compound; method; remark; conduction offset (film less substrate) [eV]; experimental value
I-42d CuGaTe2(110) on F-43m ZnTe(110); r2SCAN+rVV10; this method missed its lab check; -0.41; -
InAs (110) (F-43m)/CuGaTe2 (110) (I-42d) interface; r2SCAN+rVV10 with dielectric-dependent hybrid r2SCAN band edges; this method missed its lab check; -1.12; -
CuInSe2 (110) (I-42d)/InP (110) (F-43m) interface; r2SCAN+rVV10 with HSE06 band edges; this method missed its lab check; -0.41; -
InAs (100) (F-43m)/CdS (100) (F-43m) interface, fit 2; r2SCAN+rVV10 with dielectric-dependent hybrid r2SCAN band edges; this method missed its lab check; -0.95; -
GaP (100) (F-43m)/ZnS (100) (F-43m) interface, fit 2; r2SCAN+rVV10; this method missed its lab check; -0.41; -
I-42d CuInTe2(110) on F-43m InAs(110); r2SCAN+rVV10 with dielectric-dependent hybrid r2SCAN band edges; this method missed its lab check; 0.78; -
F-43m CdSe(100) on F-43m AlSb(100), fit 2; r2SCAN+rVV10 with HSE06 band edges; this method missed its lab check; -0.95; -
CuGaSe2 (110) (I-42d)/CuInS2 (110) (I-42d) interface; r2SCAN+rVV10 with HSE06 band edges; this method missed its lab check; 0.42; -
Ge (100) (Fd-3m)/Si (100) (Fd-3m) interface, fit 2; HSE; this method missed its lab check; 0.30; the interface of Si with Ge: conduction band offset 0.23 eV (in size, 298 K, n-Ge on p-Si heterojunction, capacitance-voltage)
InAs (110) (F-43m)/CdSe (110) (F-43m) interface; r2SCAN+rVV10 with dielectric-dependent hybrid r2SCAN band edges; this method missed its lab check; -0.45; -
ZnSe (110) (F-43m)/AlAs (110) (F-43m) interface; r2SCAN+rVV10 with HSE06 band edges; this method missed its lab check; -0.17; -
CuAlSe2 (110) (I-42d)/CuInS2 (110) (I-42d) interface, fit 2; r2SCAN+rVV10 with HSE06 band edges; this method missed its lab check; 1.12; -